compound & system & theory & remark & result \\
\hline
substrate-free ZrO$_{2}$ film 6 cation layers thick, cut parallel to the (100) plane of the antipolar Pbca crystal & Miller indices referred to a 10.1 × 5.3 × 5.1 Å cell, 1 HF adsorbed per 27 Å² surface cell on each side & PBEsol on r2SCAN+rVV10 geometries & not checked against measurements & surface energy σ (mean of both faces, relative to the crystal and free HF at 0 K) 0.44 J/m^2; total energy referenced to the bulk monoclinic (P21/c) crystal and isolated HF molecules at T = 0 K 164.0 meV per cation; bulk energy of the parent phase with respect to monoclinic P21/c bulk 41.0 meV per cation; adsorption energy per HF relative to the bare film (negative if favorable) -2.145 eV \\
freestanding (111)-oriented monoclinic HfO$_{2}$ (P21/c) thin film with a thickness of 5 cation layers & NH substituted for O on both faces, 2 per face per 49 Å² cell & LDA on r2SCAN+rVV10 geometries & not checked against measurements & surface energy σ (mean of both faces, relative to the crystal and free NH3 and H2O at 0 K) 2.20 J/m^2; energy above the monoclinic bulk (space group P21/c), with NH$_{3}$ and H$_{2}$O referenced to the free molecules at 0 K 667.3 meV per cation; reaction energy ΔE per replacement of O with NH on the pristine film, consuming NH$_{3}$ and releasing H$_{2}$O (negative if favourable) 0.843 eV \\
unsupported (112) nanosheet comprising 8 cationic layers of t-Hf$_{0.5}$Zr$_{0.5}$O$_{2}$ (P42/nmc) & Miller indices referred to a 3.6 × 3.6 × 5.2 Å cell, alternating Hf and Zr planes, 2 O each replaced by 2 F per surface per 37 Å² cell & r2SCAN on r2SCAN+rVV10 geometries & not checked against measurements & surface energy σ (mean of both faces, relative to the crystal and free HF and H2O at 0 K) -0.69 J/m^2; energy above the monoclinic bulk (space group P21/c), with HF and H$_{2}$O referenced to the free molecules at 0 K -82.6 meV per cation; bulk energy of the parent phase with respect to monoclinic P21/c bulk 114.1 meV per cation; magnitude of the vacuum-level offset between the two faces 0.01 eV \\